DFT results

Crystal; Symmetry; Functional; Result
monoclinic O2Si; No. 5; DFT-r2SCAN; k²_max (thickness-shear mode) 1.6 %
Fe(IO3)3; P63; PBEsol+U; "k²_max (thickness-shear mode) 37.1 %; maximum effective transverse piezoelectric coefficient e31,f 0.34 C/m2; highest thin-film figure of merit for energy harvesting (e31,f²/ε) 0.7 GPa"
monoclinic FO2V; No. 9; DFT-r2SCAN; k²_max (thickness-shear mode) 92.9 %
orthorhombic C5Si2; No. 33; DFT-PBEsol; "k²_max (thickness-shear mode) 24.4 %; maximum effective transverse piezoelectric coefficient e31,f 0.60 C/m2; highest thin-film figure of merit for energy harvesting (e31,f²/ε) 3.4 GPa"
monoclinic Ba9La2O36Ti12; No. 8; DFT-r2SCAN; k²_max (thickness-shear mode) 83.6 %